First-principles data

crystal & space group & system & method & theoretical E$_{gap}$ [eV] & experiment \\
\hline
monoclinic CuHg$_2$GaTe$_3$S & Cm & - & HISS+SOC & 0.87 & - \\
cubic Mg$_2$GeO$_4$ & Fd-3m & +3% uniaxial strain along [001], other dimensions held & HISS & 6.35 & Mg2GeO4 (spinel, Fd-3m): optical gap 5.1 eV (film, spectroscopic ellipsometry) \\
tetragonal Pd$_5$SnAs & P4/mmm & - & rVV10 & 0.00 & - \\
monoclinic Ta$_2$WMoC$_2$ & Pm & - & DFT (LDA) & 0.00 & - \\
tetragonal MgHgSn$_2$As$_4$ & I-4 & - & DFT-HSE06 & 0.43 & - \\
cubic AlN & Fm-3m & - & DFT-r2SCAN & 5.56 & AlN (P63mc): band gap 6.02 eV (298 K, direct) \\
monoclinic Ba$_5$AsP$_7$ & Cm & - & GW (G0W0 from r²SCAN) & 1.50 & - \\
orthorhombic La$_2$Br$_4$ICl & Amm2 & - & rVV10 & 2.42 & - \\
monoclinic Cs$_2$Ag$_2$ThS$_4$ & C2/m & - & rev-vdW-DF2 & 1.54 & - \\
orthorhombic ordered Ga$_{0.5}$Al$_{0.5}$N & Pmmn & +1.5% shear strain between [010] and [001] & DD-RSH-CAM & 4.07 & - \\
monoclinic HgBeZn2S2Se2 & P2 & +4.5% shear strain between [001] and [010] & DD-RSH-CAM & 2.46 & - \\
ordered ZnS0.25Se0.25Te0.5 & P3m1 & - & M08-HX & 3.95 & - \\
monoclinic Co$_2$CuAl$_5$ & Pm & - & BEEF-vdW & 0.00 & - \\
Cs2MgPbSeS3 & Cm & - & DFT-HSE06 & 2.37 & - \\
Mg2C3 & C2/m & - & HSEsol & 2.40 & - \\
tetragonal KIn$_2$ClBr$_2$ & I4/mmm & - & DFT-HSE06 & 2.38 & - \\
Ti2Co3NiAl6 & I4mm & at 6 GPa & DFT-HSE06 & 0.00 & - \\
tetragonal ordered K$_2$Te$_{0.5}$Se$_{0.5}$ & P4/mmm & - & LDA (VWN) & 1.80 & - \\
orthorhombic SiO$_2$ & Ama2 & - & DFT-HSE06 & 7.47 & SiO2 (hexagonal, P3121): band gap 8.9 eV (direct) \\
tetragonal Y$_2$O$_2$Te & I4/mmm & -0.8% uniaxial strain along [100] & DFT (LDA) & 0.96 & - \\
Si2CGe & P3m1 & - & MS1 & 0.00 & - \\
triclinic In$_4$AlGaAs$_4$Sb$_2$ & P1 & - & TPSSh & 0.39 & - \\
A15 Ta$_3$Sn & - & -1% uniaxial strain along [111] & TPSS & 0.00 & unstrained Ta3Sn (A15, Pm-3n): band gap 0 eV (a metal, no gap) \\
monoclinic GaAlB$_2$N$_4$ & Pm & - & evGW@r²SCAN & 5.71 & - \\